Computed values

rhombohedral Ti4WMo3C4 in R3m, No. 160
functional: DFT-HSE06
volume: 12.4 Å3/atom

monoclinic In5P2As3 in Cm, No. 8, at a pressure of 6 GPa
functional: DFT-HSE06
volume: 25.2 Å3/atom

tetragonal LaRhSi3 in I4mm, No. 107
functional: DFT-HSE06
volume: 17.8 Å3/atom

NbGe2 in I4/mmm
functional: rev-vdW-DF2
volume: 16.3 Å3/atom